First-principles data

1. T′-La2CuO4 (I4/mmm), temperature: 300, mass of: La, mass: 75.0: Boltzmann equation in the hybrid HSE06, with La's mass set to 75 mean relative phonon linewidth at 300 K (BTE, HSE06, one element's mass changed) 2.40 %, proportion of lattice thermal conductivity due to interband phonon tunnelling at 300 K (Boltzmann transport, HSE06, modified mass for one element) 4.19 %, four-phonon scattering fraction for heat-carrying phonons at 300 K (BTE, HSE06, one element's mass changed) 7.1 %, κ<sub>L</sub>-weighted median phonon MFP at 300 K (HSE06 BTE, one element's atomic mass modified) 18.6 nm
2. VPtO<sub>4</sub> (C2/m), temperature: 300, mass of: Pt, mass: 48.0: Boltzmann equation in the hybrid HSE06, with Pt's mass set to 48 mean relative phonon linewidth at 300 K (BTE, HSE06, one element's mass changed) 1.13 %, proportion of lattice thermal conductivity due to interband phonon tunnelling at 300 K (Boltzmann transport, HSE06, modified mass for one element) 1.17 %, four-phonon scattering fraction for heat-carrying phonons at 300 K (BTE, HSE06, one element's mass changed) 3.9 %, κ<sub>L</sub>-weighted median phonon MFP at 300 K (HSE06 BTE, one element's atomic mass modified) 124.3 nm
3. NiMgO<sub>2</sub> (R-3m), temperature: 300, grain: 20, mass of: Mg, mass: 58.7: Boltzmann equation in the hybrid HSE06, with Mg's mass set to 58.7 mean relative phonon linewidth at 300 K (BTE, HSE06, one element's mass changed) 1.85 %, proportion of lattice thermal conductivity due to interband phonon tunnelling at 300 K (Boltzmann transport, HSE06, modified mass for one element) 1.02 %, four-phonon scattering fraction for heat-carrying phonons at 300 K (BTE, HSE06, one element's mass changed) 5.7 %, κ<sub>L</sub>-weighted median phonon MFP at 300 K (HSE06 BTE, one element's atomic mass modified) 73.0 nm
4. CrGaF<sub>6</sub> (R-3), temperature: 300, mass of: Ga, mass: 27.0: Boltzmann equation in the hybrid HSE06, with Ga's mass set to 27 mean relative phonon linewidth at 300 K (BTE, HSE06, one element's mass changed) 1.71 %, proportion of lattice thermal conductivity due to interband phonon tunnelling at 300 K (Boltzmann transport, HSE06, modified mass for one element) 4.60 %, four-phonon scattering fraction for heat-carrying phonons at 300 K (BTE, HSE06, one element's mass changed) 10.7 %, κ<sub>L</sub>-weighted median phonon MFP at 300 K (HSE06 BTE, one element's atomic mass modified) 10.7 nm
5. Cd2PCl (I-42d), temperature: 300, mass of: Cl, mass: 9.0: Boltzmann equation in the hybrid HSE06, with Cl's mass set to 9 mean relative phonon linewidth at 300 K (BTE, HSE06, one element's mass changed) 22.28 %
6. spinel Cr<sub>2</sub>MnO<sub>4</sub>, temperature: 300, grain: 20, mass of: Cr, mass: 27.0: Boltzmann equation in the hybrid HSE06, with Cr's mass set to 27 mean relative phonon linewidth at 300 K (BTE, HSE06, one element's mass changed) 0.56 %, proportion of lattice thermal conductivity due to interband phonon tunnelling at 300 K (Boltzmann transport, HSE06, modified mass for one element) 2.42 %, four-phonon scattering fraction for heat-carrying phonons at 300 K (BTE, HSE06, one element's mass changed) 3.3 %, κ<sub>L</sub>-weighted median phonon MFP at 300 K (HSE06 BTE, one element's atomic mass modified) 120.3 nm